DFT results

We ran r²SCAN+rVV10 on the reaction C2H5S* → C2H5* + S* at a full inhibitor layer of diethyl disulfide (bound by Et2S2 → 2 C2H5S*; 2.7 per nm²) on bare Cu(111) (1.48 nm² cell) and found that its QTAIM charge of the reacting Cu atom at the transition state is 0.25 e, its QTAIM charge of the reacting C atom at the transition state is -0.14 e and its QTAIM charge of the reacting S atom at the transition state is -0.57 e.